First-principles data

At the HSE06 level, a Ga_Sn center (site 3 of 6) in triclinic AuCuSn2 in P1 (1 in 12) shows a near-Fermi-level density of states (DOS, window half-width ≈ 0.4 eV) of 0.307 states/eV per atom.
According to r²SCAN, a N_S center in trigonal PtSTe3Ti in P3m1 (1 in 4) (remark: doubtful: it includes the strain energy of another functional's geometry) has an energy of substitution of 0.98 eV.
According to r²SCAN, Lu6In2S11O in P1 has an average electron effective mass of 0.99 m₀.
According to HSE06, tetragonal CCr2LaSi2 in P4/mmm has a magnetic moment of 0.58 μB/atom.
At the HSE06 level, AcLaTl2TeSe3 in Pm shows an average distance between Se and its 6 nearest neighbours of 3.271 Å and an average distance between Te and its 6 nearest neighbours of 3.333 Å.
According to GGA-PBEsol, triclinic AlPS3Se in P1 has a theoretical band gap of 1.74 eV.
According to r²SCAN+rVV10, triclinic Ge2S3Sb in P-1 has a near-Fermi-level density of states (DOS, window half-width ≈ 0.4 eV) of 0.185 states/eV per atom.
At the GGA-PBEsol level, a neutral V_N center in orthorhombic HfNZr2 in Immm (36-atom cell) shows a near-Fermi-level density of states (DOS, window half-width ≈ 0.4 eV) of 0.701 states/eV per atom.
At the r²SCAN+SOC level, a (001)-oriented tetragonal CaGe2Pt4 surface in P42/mnm (5.9 Å film) (remark: doubtful: it includes the strain energy of another functional's geometry) shows a surface energy per unit area of 1.44 J m-2.
At the HSE06 level, orthorhombic AlIn4P3Sb2 in Imm2 shows a cell parameter a of 4.277 Å, a b-axis length of 4.305 Å, a c lattice constant of 30.39 Å, a crystal density of 4.884 g/cm^3, a mean nearest-neighbour distance of 2.599 Å and an average distance between Al and its 4 nearest neighbours of 2.553 Å.
According to GGA-PBEsol, a neutral Se_i center in monoclinic Hg6Se3Te4Zn in Cm (42-atom cell, from the pure elements) has a formation energy of 0.94 eV.
According to revTPSS, a neutral B_i center in hexagonal Al9BaFe2 in P6/mmm (24-atom cell, from the pure elements) (remark: doubtful: it includes the strain energy of another functional's geometry) has a formation energy of 0.96 eV.
According to r²SCAN, a Cd_Au center in trigonal AuGa3Ge2La3 in P31m (1 in 6) has a near-Fermi-level density of states (DOS, window half-width ≈ 0.4 eV) of 0.449 states/eV per atom.
At the r²SCAN level, triclinic B2Ba2CaS3Se3 in P1 shows an E_form of -1.50 eV/atom.
According to GGA-PBEsol, tetragonal Nb2PtRh5 in P4/mmm (far pair) has a pair interaction energy (negative = attractive) of 0.092 eV.
According to HSE12s, a (100)-oriented tetragonal Hg5SeTe4 surface in I-4 (20.3 Å film) has a theoretical smallest direct gap of 0.960 eV.